Simulation summary

r²SCAN run on Y2IrAu (P4/mmm), recoil-free γ-ray resonance absorption by gold-197 finished: quadrupolar splitting for Au = 0.12 mm/s
r²SCAN run on Sr3AgAu2 (Cmmm), recoil-free γ-ray resonance absorption by gold-197 finished: quadrupolar splitting for Au = -0.19 mm/s, main component V_zz of the EFG tensor at Au = -1.74 ×10²¹ V/m², Au quadrupolar asymmetry parameter η_Q = 0.17
r²SCAN run on Sc6AuZn5 (Cmmm), recoil-free γ-ray resonance absorption by gold-197 finished: quadrupolar splitting for Au = 0.35 mm/s, main component V_zz of the EFG tensor at Au = 3.26 ×10²¹ V/m², Au quadrupolar asymmetry parameter η_Q = 0.01
r²SCAN run on TiV2Ir (P42/mmc), 193Ir Mössbauer spectrum finished: quadrupolar splitting for Ir = -1.15 mm/s, main component V_zz of the EFG tensor at Ir = -7.47 ×10²¹ V/m², Ir quadrupolar asymmetry parameter η_Q = 0.03
r²SCAN run on Ba2MgIrO6 (Fm-3m), 193Ir Mössbauer spectrum finished: quadrupolar splitting for Ir = 0.02 mm/s, main component V_zz of the EFG tensor at Ir = 0.162 ×10²¹ V/m², Ir quadrupolar asymmetry parameter η_Q = 0.00
r²SCAN run on YIrGa6 (P4/mmm), recoil-free γ-ray resonance absorption by iridium-193 finished: quadrupolar splitting for Ir = 0.83 mm/s, main component V_zz of the EFG tensor at Ir = 5.38 ×10²¹ V/m², Ir quadrupolar asymmetry parameter η_Q = 0.00
r²SCAN run on NbIr3 (P63/mmc), recoil-free γ-ray resonance absorption by iridium-193 finished: quadrupolar splitting for Ir = -1.68 mm/s, main component V_zz of the EFG tensor at Ir = -10.4 ×10²¹ V/m², Ir quadrupolar asymmetry parameter η_Q = 0.55
r²SCAN run on La6IrAu2 (P21/c), recoil-free γ-ray resonance absorption by gold-197 finished: quadrupolar splitting for Au = -1.68 mm/s, main component V_zz of the EFG tensor at Au = -14.2 ×10²¹ V/m², Au quadrupolar asymmetry parameter η_Q = 0.85
r²SCAN run on GeIrTe (P21/c), recoil-free γ-ray resonance absorption by iridium-193 finished: quadrupolar splitting for Ir = 1.97 mm/s, main component V_zz of the EFG tensor at Ir = 12.7 ×10²¹ V/m², Ir quadrupolar asymmetry parameter η_Q = 0.18
r²SCAN run on La8CoRh2Ir (P2/m), 193Ir Mössbauer spectrum finished: quadrupolar splitting for Ir = 2.92 mm/s, main component V_zz of the EFG tensor at Ir = 17.0 ×10²¹ V/m², Ir quadrupolar asymmetry parameter η_Q = 0.86
r²SCAN run on LaNiIr2 (R-3m), recoil-free γ-ray resonance absorption by iridium-193 finished: quadrupolar splitting for Ir = -3.94 mm/s, main component V_zz of the EFG tensor at Ir = -25.5 ×10²¹ V/m², Ir quadrupolar asymmetry parameter η_Q = 0.08
r²SCAN run on Ti11Ir4Zn9 (Cmmm), recoil-free γ-ray resonance absorption by iridium-193 finished: quadrupolar splitting for Ir = -3.10 mm/s, main component V_zz of the EFG tensor at Ir = -19.5 ×10²¹ V/m², Ir quadrupolar asymmetry parameter η_Q = 0.43